Computed values

In7P3As4 (R3m), neutral In vacancy (site 4 of 7), 42-atom cell; r²SCAN; average nearest-neighbor outward relaxation at the defect site -0.209 Å; displacement d_max of the most displaced host atom 0.281 Å
Ni₅ZnP (P4/mmm), C-on-P substitution, substitution level 1/4; r²SCAN+SOC (remark: doubtful: it includes the strain energy of another functional's geometry); substitutional energy 3.0 eV
Ti5Rh3 (Im-3m), neutral Rh-on-Ti antisite (next to 8 Ti), 32-atom cell; PBEsol+DMFT; largest screened d-shell local moment in the paramagnetic phase 0.386 μB; largest equal-time local magnetic moment of any d shell 1.717 μB
Cs₃RbBr₄F₄ (Amm2); RS-DDH; calculated electronic band gap 5.6 eV
Ti₂MoC₃ (Pnma); r²SCAN; D(E) averaged from about 0.4 eV below to about 0.4 eV above E_F 0.330 states/eV per atom
Ca₂Co₃O₈ (C2/m), Cl-on-O substitution (site 1 of 3), substitution level 1/16; HSE12s; total spin moment m_s of the cell 5 μB
InSbTe₄(010) (C2/m), 8.6 Å thick; mBEEF; vacuum work function 5.2 eV
Rb2LiTiCl6 (P-3m1); HSE (remark: doubtful); calculated max. energy gap near E_F 2.565 eV
MgY2Se3 (I4/mmm); PET-OMat-S (machine-learned potential); compression modulus 68 GPa
YI₃, Hf-on-Y substitution in a sheet, substitution level 1/8; r²SCAN; total spin moment m_s of the cell 1 μB; maximum local spin moment 0.619 μB
Zn₆SiGe₂O₁₂ (P1); r²SCAN+D3(BJ); ΔE_f -1.9 eV atom⁻¹
ZnBr₂, neutral antisite Zn on the Br sublattice in a sheet, 36-site supercell; r²SCAN+D3(BJ)-ATM (remark: doubtful); EA 4.4 eV
Mg₃S₂Se (Cc); PET-MAD-S 1.6+D3(BJ) (machine-learned potential); cell volume per atom 23 Å³ per atom
CsLiPbSe₂(110) (C2/m), 8.6 Å thick; GGA-PBEsol; surface energy per unit area 0.3 J/m^2
MgPd2Ga (Fm-3m), In substituting for Mg, 1 in 8; GGA-PBEsol; substitutional energy 0.8 eV
Ga5Al2Sb7 (P1); GGA-PBEsol; length of lattice vector a 6.124 Å; cell parameter along the b axis 7.501 Å; lattice parameter c 9.682 Å
In₃GaP₂Sb₂ (R3m); r²SCAN; length of lattice vector a 4.327 Å; lattice parameter c 42.56 Å
CdNi3O4 (Pm-3n); OFR2; cell volume per atom 10 Å³ per atom
FeCoGaSi(110) (F4̄3m), 5.9 Å thick; DFT-LDA (remark: doubtful: it includes the strain energy of another functional's geometry); surface energy per unit area 1.9 J/m^2
Zr₄AuN₃ (P6₃/mmc), S-on-N substitution (site 2 of 2), substitution level 1/18; r²SCAN; length of lattice vector a 3.292 Å; lattice parameter c 24.70 Å; average bond length at the dopant site (6 nearest neighbors) 2.472 Å; change in cell volume per atom 1.687 %
La₂Pt₄NiGa₃ (C222); r²SCAN; D(E) averaged from about 0.4 eV below to about 0.4 eV above E_F 0.609 states/eV per atom
CaRh₂Ge₂(100) (I4/mmm), 8.2 Å thick; GGA-PBEsol; vacuum work function 4.2 eV
Ni3Cu3S8 (R-3m), Li substituting for Cu (6-fold site), 1 in 6; GGA-PBEsol; D(E) averaged from about 0.4 eV below to about 0.4 eV above E_F 0.613 states/eV per atom
Ca₂PtAs₂(110) (C2/m), 7.9 Å thick; r²SCAN; vacuum work function 4.1 eV
Ta₂Nb₂CrN₅(110) (I4mm), 4.3 Å thick; HSE (remark: not the ground state); calculated electronic band gap 0.0 eV
SbSeCl (P3m1), two-dimensional crystal, number of layers: 2; TASK; calculated electronic band gap 1.2 eV
CsNaCd₂Sb₂(112̄0) (P3̄m1), 7.3 Å thick; DFT-LDA; D(E) averaged from about 0.2 eV below to about 0.2 eV above E_F 0.067 states/eV per atom
Nb₂GaC MAX phase, Si-on-Ga substitution, substitution level 1/8; r²SCAN+SOC; substitutional energy 0.1 eV
Ni₈SiGe₇ (R3); r²SCAN; ΔE_f -0.1 eV atom⁻¹
NiAs-type AlP (P6₃/mmc), Ge-on-P substitution, substitution level 1/24; r²SCAN; length of lattice vector a 3.615 Å; lattice parameter c 5.694 Å; average bond length at the dopant site (6 nearest neighbors) 2.594 Å; change in cell volume per atom 0.766 %
TiMoAl₂ (Imm2); optB88-vdW (remark: doubtful: it includes the strain energy of another functional's geometry); ΔE_f -0.3 eV atom⁻¹
Ru₅NiAl₆ (P4/mmm), Fe-on-Ru substitution (site 3 of 3), substitution level 1/20; PET-OMat-S (machine-learned potential); substitutional energy 0.7 eV